Formula	Symmetry	Case	Method	Remark	Result
m-HfO₂	-	zirconium–lanthanum complex (Zr_Hf–La_Hf), charge +1, spin 1, about C1 symmetry, nucleus: La with 7 O at 2.31 to 2.42 Å, part of the defect, 2.34 Å from the atom with the most spin	PBEsol on HSE06 geometries	the isotropic part lacks core polarization	¹³⁹La Fermi contact hyperfine coupling 67.8 MHz; anisotropic ¹³⁹La hyperfine coupling constant b (A∥ = a + 2b) -20.6 MHz
c-In₂O₃	-	nitrogen–molybdenum complex (N_O–Mo_In), ground-state configuration in each charge state	DD-r2SCAN	not checked against measurements	lowest principal value of the elastic dipole tensor for q = +2, E_F = E_VBM (positive = expansive) -3.3 eV; middle of the three eigenvalues of the elastic dipole P, charge state q = +2, Fermi level pinned at the VBM, P > 0 for expansion -2.8 eV; elastic dipole tensor, max. principal value (q = +2, E_F at VBM, > 0 for expansion) 1.0 eV
amorphous indium gallium zinc oxide with an atomic ratio of In:Ga:Zn = 3:2:1	-	O atom (bonded to 1 In and 2 Ga; 3.27 Å from the defect) at interstitial H (charge -1; as a hydroxyl; nearest metals Ga at 2.3 Å, Zn at 2.6 Å, In at 2.7 Å, Ga at 2.7 Å and Ga at 3.0 Å)	r²SCAN	such values missed their lab check; a learned potential made the glass; it may ionize in a larger cell; metals trap two of the electrons, and in HSE06 such forms are almost never as stable as charge +1	¹⁷O quadrupole coupling constant (C_Q) 5.23 MHz; quadrupolar asymmetry 0.26
thermal ALD of ZrSi2 on Si-terminated ZrSi2(021) (axes c < a < b) from ZrCpCl3, then SiCl4, then H2	-	doses: 10 Pa for 2 s then 100 Pa for 10 s then 100 Pa for 10 s, with 5 s purges	a mean-field microkinetic model on RPBE//rev-vdW-DF2 (worse than guessing on published processes)	this model missed its lab check; the model has no sink for the precursor's carbon, so any that stays limits growth; some by-products' volatility is assumed; no growth of ZrSi2; that may be false, as this functional puts deposition too far uphill	net growth per cycle (GPC) of Si at 100 °C 0.00 atoms/nm²; net growth per cycle (GPC) of Zr at 100 °C 0.00 atoms/nm²; net growth per cycle (GPC) of Si at 200 °C 0.00 atoms/nm²; net growth per cycle (GPC) of Zr at 200 °C 0.00 atoms/nm²; net growth per cycle (GPC) of Si at 300 °C 0.00 atoms/nm²; net growth per cycle (GPC) of Zr at 300 °C 0.00 atoms/nm²
SiO₂(101) (α-cristobalite, single SiOH: 4.9 nm⁻²)	-	O atom (in C2H7O3Si; bonded to O and Si) of the adsorbed product of the step O-SiHMe2* + O3 → O-SiMe2(OOOH)* (earlier: SiH2Me2 binds at O-H and loses H as H2), surface coverage 0.61 nm⁻²	HSE06 ΔSCF on r2SCAN+rVV10 geometries	not checked against measurements; the product may have lower forms	chemical shift ΔE_b of the oxygen 1s binding energy relative to oxygen bonded to oxygen in O₃ vapour -3.19 eV
gas-phase reaction LaCp2Br → LaCp2 + Br	-	-	a collision-limit estimate on PBE0-D3(BJ)	not checked against measurements	maximum possible log10 k∞ at 200 °C, k∞ in s⁻¹ -33.7; maximum possible log10 k∞ at 300 °C, k∞ in s⁻¹ -24.9; maximum possible log10 k∞ at 400 °C, k∞ in s⁻¹ -18.6
NbAl₃	I4/mmm	molybdenum substituting for aluminum (Mo_Al), most stable of the symmetry-inequivalent sites, chemical-potential limits from the pure elements or the onset of spontaneous vacancies, other compounds neglected	PBEsol on r2SCAN geometries	not checked against measurements	heat of solution of bulk molybdenum at the Nb-rich limit 1.49 eV; heat of solution of bulk molybdenum at the Al-rich limit 2.05 eV
Pt at the Cu/TiN coincidence phase boundary with (111) planes facing each other and Ti-terminated TiN	-	substitutional at the Cu site under greatest compression, 0.66 nm² per solute, 4:3 supercell matching, rotation 30°, in-plane strain in TiN of -2.4% and -2.4%	r²SCAN	not checked against measurements; an idealized interface, with no sites tried inside the TiN	segregation energy ΔE_seg from a bulk Cu substitutional site (negative if bound) -0.02 eV
O vacancy with added F near the interface of monoclinic HfO₂(001) on amorphous SiO₂	-	0.5 Å from interface 2 in m-HfO₂	HSE06	one site in one model; one charge is only metastable; includes a wider rearrangement of the stack; this method missed its lab check	CTL (-2/-3) relative to the m-HfO₂ VBM 6.21 eV
monoclinic Ga₂O₃	-	vacancy–zirconium complex (V_Ga–Zr_Ga), on two Ga sites with 4 and 6 O neighbours (mean bond lengths 1.84 and 2.00 Å, respectively), total moment 1 μB at q = -1 and 0 μB at q = -2, metastable geometry at q = -1 and -2	HISS	one charge is never the lowest (negative U); the host also self-traps holes; from an extrapolated curve; such barriers missed their lab check, and real ones can be far lower	classical barrier to hole trapping by the defect in charge state -2, from configuration-coordinate curves 0.40 eV
Si3Ge (P-4m2) with Pb on 3.12% of the Ge sites (3.8×10²⁰ cm⁻³)	-	ordered alloy, periodic array of neutral dopants, at the undoped r2SCAN lattice, no spin-orbit coupling	LAK on r2SCAN geometries	not checked against measurements	E_c(0.33 of Γ→Z) − E_CBM in the undoped host 0.156 eV; Δ(E_valley − E_CBM) on doping for the conduction valley at fraction 0.33 from Γ toward Z 0.024 eV
amorphous indium gallium zinc oxide with an atomic ratio of In:Ga:Zn = 1:1:2	-	hydroxyl's H at an O vacancy holding two H (charge +2)	HSE06 on r2SCAN geometries	such values missed their lab check, which had only other elements; a learned potential made the glass; some sites include a lasting rearrangement of the glass	²H quadrupole coupling e²qQ/h (C_Q), average magnitude over 8 sites 0.260 MHz; unsigned quadrupolar coupling C_Q of the ²H nucleus, lowest value among 8 sites 0.202 MHz; largest ²H NMR quadrupolar coupling magnitude C_Q in a set of 8 sites 0.308 MHz; 1σ spread in the magnitude of C_Q(²H) across 8 sites 0.043 MHz